Simulation summary

r²SCAN gives a complex of O-site N and O-site N in argutite (germanium oxide) (charge state +2, C1 symmetry) a bond length N-N (at the defect) of 1.228 Å and a net spin moment of 0 μB.
RPBE at r2SCAN's lattice gives a complex of Al-site Sc and a N interstitial in w-aluminium nitride (charge state 0, Cs symmetry) a bond length N-N (at the defect) of 1.364 Å.